First-principles data

Calculations on SiH2CH3 adsorbed on Si-terminated tetragonal WSi2(112) precovered with 18.5 W per nm² (1.24 nm² cell) with rev-vdW-DF2 (remark: an adsorbed state may be short-lived; the layer is metastable) yield a shortest adsorbate-to-substrate Si–W bond distance of 2.53 Å, a shortest adsorbate-to-substrate H–W bond distance of 1.78 Å, a C-H bond length of the adsorbed species of 1.10 Å, a C-Si bond length of the adsorbed species of 1.89 Å and a r_max(Si–H), adsorbate-internal bonds of 1.89 Å.